First-principles data

The reaction Y-O-H* + GaMe3 → Y-O-GaMe2* + CH4 (next cycle's ligand exchange; following O-H* + YCp3 → O-Y(C5H5)2* + CpH and then O-Y(C5H5)2* + H2O → O-Y(C5H5)(OH)* + CpH and then O-Y(C5H5)(OH)* + H2O → O-Y(OH)2* + CpH; the grafted Y is bonded to three O and one OH of the surface) on α-cristobalite SiO2(101) with a single-silanol density of 4.9 nm⁻² (simulation box cross-sectional area: 1.63 nm2) was studied in r2SCAN+rVV10 (remark: a surface group had already gained or lost an atom, unlike in the equation; the starting fragment isn't quite the equation's), where its ΔE_ZPE for the forward barrier from the adsorbed state equals -0.11 eV, its ZPE(TS) − ZPE(separated reactants) equals -0.03 eV, its ΔZPE of adsorption prior to reaction equals 0.08 eV and its vibrational zero-point energy of the separated products relative to the separated reactants equals 0.07 eV.